Calculated properties

According to HSE06, Ge2O6Ti (space group C2, No. 5) (remark: doubtful: it includes the strain energy of another functional's geometry) has an energy of mixing from GeO2 and TiO2 in the P3121 structure of -3.448 meV/atom.